DFT results

Compound; Symmetry; Method; Incompressibility [GPa]
Y2MgBe2Si2O10; P2_1/c, no. 14; r2SCAN meta-GGA; 126
YBi3O6; I-42m; r²SCAN+U; 64
BiCu6Mg4SbO12; P-31m; r²SCAN+rVV10; 126
WIr8Pb; I4/mmm; r2SCAN meta-GGA; 124
Ti3C2Sb; P6_3/mmc, no. 194; r2SCAN meta-GGA; 169
Li9Ir8Al19; P-31m; r2SCAN meta-GGA; 135
ordered PdIn0.75Ga0.25Sb; P-43m, no. 215; r2SCAN meta-GGA; 93
Hf3Ti5Al; P-62c, no. 190; r2SCAN meta-GGA; 109
CsBa2TcO6; P2_1/c, no. 14; r2SCAN meta-GGA; 67
Ce15BiO32; Im-3m, no. 229; r2SCAN meta-GGA; 188
KLiTa4Te3; Cmcm; r2SCAN meta-GGA; 38
CoRuP2; P2_1/m, no. 11; r2SCAN meta-GGA; 208